Simulation summary

Compound; Symmetry; Case; Functional; Remark; γ_surf [J m-2]
monoclinic cadmium pyrovanadate(110) surface; No. 12; film 16.3 angstroms in thickness; rSCAN; doubtful: it includes the strain energy of another functional's geometry; 0.5